DFT results

tetragonal Ga2Pd3Mn (P4/mmm) / r²SCAN / shortest Pd–Ga bond length: 2.61 Å / shortest Mn–Pd bond length: 2.75 Å
orthorhombic CdYCsSe3 (Cmcm) / r²SCAN+rVV10 / shortest Cd–Se bond length: 2.59 Å / shortest Y–Se bond length: 2.90 Å / shortest Cs–Se bond length: 3.60 Å
hexagonal AgBaSb (P-6m2) / r²SCAN+rVV10 / shortest Ag–Sb bond length: 2.79 Å / shortest Ba–Sb bond length: 3.61 Å / shortest Ba–Ag bond length: 3.62 Å
monoclinic AuPd6Hf2 (C2/m) / r²SCAN / shortest Hf–Pd bond length: 2.74 Å / Pd–Pd nearest-neighbor distance: 2.78 Å / shortest Pd–Au bond length: 2.81 Å